DFT results

compound	symmetry	method	V/N [Å³/atom]
Sr2LaNbO6	R-3, #148	WC	15.1